Calculated properties

amorphous SiO2 with 4.1 OH per nm², band of the O-H stretch of OH bonded to Si (2 modes per cell) at the reacting site after the step O-H* + O-MoOCl3* → (O)2MoOCl2* + HCl (earlier: MoOCl4 binds at O-H and loses Cl as HCl), 1.5 nm² cell / rev-vdW-DF2 (remark: one small patch, and a learned potential made the glass; the product may have lower forms) / mean length of the stretching bonds 0.970 Å
hydroxylated monoclinic HfO2(-111), with 2.3 terminal OH and 2.3 bridging OH per nm², band of the Hf-O stretch of OH bonded to Hf and Zn (one mode per cell) at the reacting site after the step O-H* + ZnEt2 → O-ZnEt* + C2H6, 1.3 nm² cell / GGA-PBEsol (remark: the product may have lower forms) / mean length of the stretching bonds 2.084 Å